{"formula": "AlY2Si2", "sg": "Immm", "xc": "PBEsol", "λ": 0.367, "electronic mean free path at room temperature [nm]": 7.304}
{"formula": "Ir3Ru", "sg": "Pm-3m", "xc": "r2SCAN", "λ": 0.459, "electronic mean free path at room temperature [nm]": 7.652}
{"formula": "blue gold (In2Au)", "xc": "PBEsol", "λ": 0.394, "electronic mean free path at room temperature [nm]": 15.40}
{"formula": "TiMoZn4", "sg": "F-43m", "xc": "r2SCAN", "λ": 0.267, "electronic mean free path at room temperature [nm]": 5.290}